DFT results

PBEsol predicts that a substitutional Ta impurity at the Cu site in L12 PdCu₃ [Pm3̄m] (sublattice concentration 1/24) has a near-Fermi-level density of states (DOS, window half-width ≈ 0.4 eV) of 0.316 states/eV per atom.